Calculated properties

We ran HISS on C replacing O, plus added F, near the interface of an amorphous SiO2 layer on amorphous InGaZnO4 (1.7 Å from interface 1 on the amorphous InGaZnO4 side) (remark: one site in one model; a metastable level in HSE06; the passivant doesn't stay bonded at the defect; includes a wider rearrangement of the stack; an unsure charge correction; the same calculation in HSE06 missed its lab check) and found that its transition level above valence band of amorphous InGaZnO4 (+4/+3) is 1.38 eV. When a surface N atom (bonded to 2 Si, and to Hf of the adsorbate; 0.2 Å below the adsorbate-free surface's top heavy atom; one of 3 alike) beside intact adsorbed Hf(NEtMe)4 on beta-Si3N4 (0001) (clean surface) (coverage 0.67 × 10¹⁴ cm⁻²) is calculated with HSE06 ΔSCF on r2SCAN+rVV10 geometries (remark: its lab check passed, but had no case like this; the surface is metastable, as it has a lower form; partly dissociated, with a bond stretched by over 18%), the core-level N 1s binding energy (from the vacuum level of the adsorbate-free surface, calibrated to one measured line) is 401.98 eV and the core-level N 1s binding-energy shift (relative to the substrate's own line) is -0.68 eV. When the reaction HBr(g) → HBr(surface, split or whole) on initially bare rutile SnO2(110) surface at HBr coverage of 4.7 nm⁻² (in-plane supercell area: 1.29 nm2) is calculated with RPBE//r2SCAN+rVV10 (remark: not checked against measurements; sensitive to the slab's thickness), the mean reaction energy (from zero up to this coverage) is -1.16 eV and the mean reaction energy (from 3.1 per nm² up to this coverage) is -0.55 eV. We ran r2SCAN+rVV10 on antipolar orthorhombic Pbca Hf0.25Zr0.75O2 with a lanthanum cation fraction of 6.25% and a compensating oxygen-vacancy concentration of 1.56% of O sites (zero stress, one Zr23Hf7La2O63 special quasirandom structure (SQS)) and found that its mean Bader charge of La is 2.14 e, its mean Bader charge of Zr is 2.68 e, its mean Bader charge of Hf is 2.72 e and its mean Bader charge of O is -1.35 e. When an O vacancy with added 2 H near the interface of monoclinic HfO2(001) on amorphous SiO2 (2.5 Å into the monoclinic HfO2 from interface 1) is calculated with r²SCAN (remark: one site in one model; a metastable level in HSE06; the passivant doesn't stay bonded at the defect; its depth differs with its charge; the same calculation in HSE06 missed its lab check), the transition level above valence band of monoclinic HfO2 (+4/+3) is 1.90 eV and the transition level above valence band of monoclinic HfO2 (+3/+2) is 0.56 eV. We ran rev-vdW-DF2 on the band of the O-H stretch of OH bonded to Hf (the 2nd highest in wavenumber of 3 such; one mode per cell) at the reacting site before the step Hf-O-H* + AlMe3 → Hf-O-AlMe2* + CH4 (earlier: HfCl4 binds at O-H and loses Cl as HCl, then H2O replaces the grafted group's Cl with OH, releasing HCl (three times)) on α-cristobalite SiO2(101) surface with 4.9 single silanol groups per nm² (slab model with a cell area of 1.6 nm²) (remark: not checked against measurements) and found that its infrared intensity (per cell, field normal to the surface) is 0.6 km/mol. We ran r2SCAN+rVV10 on the reaction Zr* + 4 F* + 3 H2(g) → Zr vacancy + ZrH3F(g) + 3 HF(g) at a top Zr atom (originally bonded to 6 F; already out on the surface, 6.4 Å from its lattice site) on fluorine-terminated m-ZrO2(-111) with a F surface density of 18.0 nm⁻² (rebuilt surface, 1.33 nm² simulation cell) (remark: this method missed its lab check on which materials etch; the surface has many rebuilt forms, and lower ones may exist; the surface is metastable, as it has a lower form) and found that its overall reaction energy per atom removed is 9.63 eV. When an ordered monolayer of the phosphonic acid C6H7O3P (R-PO(OH)2 → RPO3H* + ½ H2, R = phenyl) on uncoated W2N(001) in the tetragonal β-Mo2N structure type (coverage 3.64 molecules nm⁻², 2 per surface cell) is calculated with rev-vdW-DF2, the mean number of bonds to the surface is 2 per molecule and the mean bond length from the molecule's O to the surface's W is 2.14 Å. We ran binary-encounter-Bethe (BEB) theory on G0W0 levels//ωB97X-D3(BJ) on gaseous GeMe2(CF3) (name: dimethyl(trifluoromethyl)germanium) (remark: not checked against measurements) and found that its total electron-impact ionization cross section at 10 eV is 0.176 Å², its total electron-impact ionization cross section at 12 eV is 0.515 Å², its total electron-impact ionization cross section at 15 eV is 1.39 Å², its total electron-impact ionization cross section at 20 eV is 4.12 Å², its total electron-impact ionization cross section at 30 eV is 8.74 Å² and its total electron-impact ionization cross section at 50 eV is 12.9 Å². We ran r2SCAN+rVV10 on a short-circuited NbN(111)/HfO2(001)/NbN(111) capacitor with a polar Pca2_1 film and N-terminated electrodes (single-domain slab with 8 cation planes, rock-salt-structured NbN strained to match it, abrupt contacts, P = 0 for cubic fluorite) (remark: not checked against measurements; an electrode reconstructed) and found that its out-of-plane electric field in the film (negative if it opposes the polarization) is 8.4 MV/cm. When the reaction In* + en(g) → In(en)* (en = ethylenediamine) at a top In atom (originally bonded to 6 F) on (01-12)-oriented InF3 surface (in-plane supercell area: 1.17 nm2) is calculated with r2SCAN+rVV10 (remark: not checked against measurements), the reaction energy of the ligand's uptake is -2.52 eV. We ran RPBE//r2SCAN+rVV10 on the reaction La(tfac)2* + F* → La vacancy + LaF(tfac)2(g) (tfac = trifluoroacetylacetonate) at a top La atom (originally bonded to 9 F) on (0001)-oriented LaF3 surface (in-plane supercell area: 1.33 nm2) (remark: not checked against measurements; a state may be metastable) and found that its desorption energy of the etch product is 1.02 eV. When the etch reaction CoO(s) + 2 H(Me2amd)(g) → Co(Me2amd)2(g) + H2O(g) (Me2amd = N,N'-dimethylacetamidinate) of CoO bulk phase (Fm-3m) is calculated with HSE06-D3(BJ)//r2SCAN+rVV10 (remark: only r2SCAN+rVV10 has a lab check's verdict; another spin state is close in energy), the overall reaction energy per atom removed is 1.53 eV. When the band of the bend of OH bonded to two Zn (one mode per cell) at the reacting site before the step O-HfCl3* + H2O → O-HfCl2(OH)* + HCl (earlier: HfCl4 binds at O-H and loses Cl as HCl) on a-InGaZnO4 (6.9 OH/nm²) (slab model with a cell area of 1.2 nm²) is calculated with rev-vdW-DF2 (remark: not checked against measurements; one small patch, and a learned potential made the glass; other bonds also changed, which the equation doesn't show), the infrared intensity (per cell, field normal to the surface) is 5.3 km/mol. When an O atom (of a hydroxyl; neighbours Ga at 1.87 Å (which has 5 O), Zn at 2.05 Å (4 O); H at 1.022 Å; 1.02 Å from the defect) at interstitial H (charge +1; as a hydroxyl; nearest metals Ga at 2.4 Å, Ga at 2.5 Å, Zn at 2.6 Å, Zn at 2.7 Å and Ga at 2.9 Å) in amorphous oxide with a metal composition of In:Ga:Zn = 1:3:6 is calculated with r2SCAN with half a core hole (remark: such values missed their lab check; a learned potential made the glass), the shift of the onset of the O K-edge absorption (relative to the same atom without the defect) is 1.33 eV and the shift of the centroid of the O K-edge absorption (relative to the same atom without the defect) is 1.12 eV. When the recoil ejection of GeCl from the surface of Cl/Ge(111) with one Cl atop every surface Ge atom (surface-normal impulse toward the vacuum on all of GeCl, linked to the slab by 3 Ge–Ge bonds, its Ge located 2.16 Å below the uppermost atom, 1.25 nm² cell at 0 K) is calculated with r²SCAN, the mean length of its Ge-Ge bonds to the surface (before the kick) is 2.44 Å, the Ge-Cl bond length within the group (before the kick) is 2.16 Å and the total Bader charge of the group (before the kick) is 0.00 e. When Cu at the Σ3 (111)[1-10] symmetric tilt grain boundary of bcc W (substitutional at the most compressed W site, one solute per 0.70 nm²) is calculated with r²SCAN (remark: this method missed its lab check), the segregation energy from a substitutional site in bulk W (negative if bound) is -1.26 eV. We ran PBEsol + non-self-consistent spin-orbit coupling on rescaled r2SCAN geometries on a freestanding 2.96 nm (101) film of platinum silicide Pt2Si (I4/mmm) ([1-1-1] transport at 300 K, 27 atomic layers, two Pt-terminated surfaces with an as-cut outer Pt–Si interlayer distance of 0.82 Å) (remark: not checked against measurements) and found that its ballistic conductance per width (Fermi level shifted by -0.2 eV) is 17.1 G₀/nm, its ballistic conductance per width (Fermi level shifted by -0.1 eV) is 16.8 G₀/nm, its ballistic conductance per width (Fermi level shifted by +0.1 eV) is 17.3 G₀/nm and its ballistic conductance per width (Fermi level shifted by +0.2 eV) is 17.9 G₀/nm. We ran TASK on r2SCAN geometries on Ge-doped anatase TiO2 (I41/amd) with 1.56% of the Ti sites substituted (4.6×10²⁰ cm⁻³) (neutral dopants on a regular lattice, r2SCAN cell of the dopant-free crystal, SOC off) (remark: not checked against measurements) and found that its shift of the valence band edge on doping (aligned at the host's cores) is 0.002 eV, its spectral weight kept by the valence band edge is 100 %, its share of the valence band edge on Ge is 0.0 %, its shift of the conduction band edge on doping (aligned at the host's cores) is 0.023 eV, its spectral weight kept by the conduction band edge is 98 % and its share of the conduction band edge on Ge is 0.0 %. We ran HISS on Ga_As near the interface of Al2O3 on GaAs(001) with As termination (9.4 Å into the GaAs from interface 2, the lower As-terminated (001) face of GaAs against Al2O3, at a site bonded to 4 Ga, Fermi level at the VBM of GaAs, against α-Ga and grey As) (remark: one site in one model; a hybrid's energy for a metal is a doubtful reference; not checked against measurements) and found that its formation energy (charge -2) is 4.21 eV. We ran r2SCAN+rVV10 on the band of the rock of CH3 bonded to N (mixed with the antisymmetric N-C stretch of CH3 bonded to N; the 2nd highest in wavenumber of 3 such; 6 modes per cell) at the reacting site after the step Ti(NMe2)4 → Ti(NMe2)3* + NMe2* on Ir(111) with no preadsorbed species (slab model with a cell area of 1.0 nm²) (remark: not checked against measurements; the product may have lower forms) and found that its infrared intensity (per cell, field normal to the surface) is 0.7 km/mol. When thermal ALD of Co on the (0001) surface of Co with alternating Co(Me-amd)2 and Al(CH3)3 pulses, precursor first (doses: 10 Pa for 2 s then 100 Pa for 10 s, with 5 s purges, Me-amd: N,N'-dimethylacetamidinate) is calculated with a mean-field microkinetic model on r2SCAN+rVV10//rev-vdW-DF2 (worse than guessing on published processes) (remark: this model missed its lab check; the model has no sink for the precursor's carbon, so any that stays limits growth; the precursor may be bound too weakly, as this method favours another spin; saturation is unsure, as dense layers rebuild the surface; no growth of Co, with solid C favoured; that may be false, as this functional puts deposition too far uphill; the co-reactant alone keeps depositing its own metal), the net Co growth per cycle (300 °C) is 0.00 atoms/nm². When a Si vacancy near the interface of SiO2 on 4H-SiC(1-100) (5.6 Å into the 4H-SiC from interface 2, at a site bonded to 4 C) is calculated with TASK (remark: one site in one model; the same calculation in HSE06 missed its lab check), the transition level above valence band of 4H-SiC (-1/-2) is 2.03 eV and the transition level above valence band of 4H-SiC (-2/-3) is 2.48 eV. We ran HSE on a Hf-on-Al substitution complexed with an O-on-N substitution in wurtzite AlN (charge +1, spin 1/2, about C1 symmetry, nucleus: O with 3 Al at 1.86 to 2.02 Å and 1 Hf at 2.13 Å, part of the defect, 2.13 Å from the atom with the most spin) and found that its net p spin on the atom (in its PAW sphere) is 0.041 electrons.